compound	space group	method	average QTAIM charge of Hf [e]	average QTAIM charge of Mo [e]	average QTAIM charge of Zn [e]
HfMoZn4	F-43m	r²SCAN	1.43	-0.13	-0.32